{"compound": "the reaction Rh(acac)3* → Rh(acac)2* + acac* on Rh(111) precovered with 2.5 CH3 per nm²", "system": "1.57 nm² cell, acac: acetylacetonate", "method": "rev-vdW-DF2", "remark": "this method missed its lab check on clean surfaces' barriers; the layer rearranges into a higher form than its reference, and a lower one may exist; the search may have missed a lower arrangement of the layer; DFT didn't follow the whole path; the saddle is mainly another motion than the bond's breaking", "forward barrier Ea,fwd, referenced to the adsorbed reactant [eV]": 1.02}
{"compound": "H-elimination step SiH2N(C(CH3)(NCH3))(CH3)(ad) → SiHN(C(CH3)(NCH3))(CH3)(ad) + H(ad) on Co(0001)", "method": "rev-vdW-DF2", "remark": "this method missed its lab check", "forward barrier Ea,fwd, referenced to the adsorbed reactant [eV]": 0.13}
{"compound": "the reaction TaNCl3* → TaNCl2* + Cl* on N-terminated ε-TaN(10-11)", "method": "r²SCAN+rVV10//rev-vdW-DF2", "remark": "the same calculation in rev-vdW-DF2 missed its lab check", "forward barrier Ea,fwd, referenced to the adsorbed reactant [eV]": 0.02}
{"compound": "CH3N(C)CH2* fragmentation step giving CH3NC* + CH2* on an Mo(110) slab", "method": "RPBE//rev-vdW-DF2", "forward barrier Ea,fwd, referenced to the adsorbed reactant [eV]": 0.60}
{"compound": "dissociation of adsorbed Hacac into adsorbed acac and H on Ru(10-15)", "system": "Hacac: acetylacetone (enol), acac: acetylacetonate", "method": "r²SCAN+rVV10//rev-vdW-DF2", "remark": "the same calculation in rev-vdW-DF2 missed its lab check", "forward barrier Ea,fwd, referenced to the adsorbed reactant [eV]": 0.71, "transition-state energy referenced to the vapor-phase reactant [eV]": -2.16}
{"compound": "the reaction acac* → CH3C(CH)O* + CH3CO* on Ir(211)", "system": "acac: acetylacetonate", "method": "optB88-vdW//rev-vdW-DF2", "remark": "the same calculation in rev-vdW-DF2 missed its lab check", "forward barrier Ea,fwd, referenced to the adsorbed reactant [eV]": 0.64}
{"compound": "NCCHO* fragmentation step giving HCO* + CN* on an Cu(111) slab", "method": "r²SCAN+rVV10//rev-vdW-DF2", "remark": "the same calculation in rev-vdW-DF2 missed its lab check", "forward barrier Ea,fwd, referenced to the adsorbed reactant [eV]": 0.72, "transition-state energy referenced to the vapor-phase reactant [eV]": -0.41}
{"compound": "loss of one Br atom from adsorbed NbBr5 to the surface, forming NbBr4* and Br*, on Si-terminated NbSi2(10-12)", "method": "r²SCAN+rVV10//rev-vdW-DF2", "remark": "the same calculation in rev-vdW-DF2 missed its lab check; it probably has a faster way to split", "forward barrier Ea,fwd, referenced to the adsorbed reactant [eV]": 0.11, "transition-state energy referenced to the vapor-phase reactant [eV]": -2.86}